Simulation summary

compound  space group  system  measured  theory  calculated band gap [eV]
Se (selenium)  P1̄  P = 1 GPa  Se (grey selenium) at ambient pressure: band gap = 1.8 eV (300 K)  HSE12  1.86